Within HSE06, tetragonal ordered Mg0.6Zn0.4Te (I-4m2, tetragonal) is found to have a computed band gap of 2.60 eV.
tetragonal TiVSi (P4/nmm, tetragonal) (uniaxial strain ∥ [100]: -1%) was studied in PBEsol, where its computed band gap equals 0.00 eV.
trigonal GeBiSe3 (P-31m, trigonal) was studied in HSE06+D3(BJ), where its computed band gap equals 0.96 eV.
Within optB88-vdW, tetragonal Li2TlGaSe4 (I-4, tetragonal) is found to have a computed band gap of 1.26 eV.
Within B3PW91, tetragonal Ba3Hf2O7 (I4/mmm, tetragonal) is found to have a computed band gap of 5.43 eV.
cubic MoCu3 (Pm-3m, cubic) (in the unit cell of MoZn3) was studied in PBEsol, where its computed band gap equals 0.00 eV.
In3Ga3AlAs7 (R3m) was studied in r²SCAN+D3(BJ)-ATM, where its computed band gap equals 0.34 eV.
orthorhombic Sc2Se2Te (Immm, orthorhombic) (+1.5% (100) biaxial strain, out-of-plane dimension fixed) was studied in GW (G0W0 from r²SCAN), where its computed band gap equals 1.92 eV.
Within HSE06, tetragonal YRu2P2 (I4/mmm, tetragonal) (+3.38% shear, axes [100] and [001]) is found to have a computed band gap of 0.00 eV.
Within HSEsol, cubic FeGaPb (F-43m, cubic) (remark: not the ground state) is found to have a computed band gap of 0.00 eV.
Within HSE12, trigonal SnGeTe3 (P-31m, trigonal) is found to have a computed band gap of 0.00 eV.
rhombohedral MoSeTe (R3m, rhombohedral) ((0001) in-plane biaxial strain of -1.5%) was studied in vdW-DF-cx, where its computed band gap equals 0.70 eV.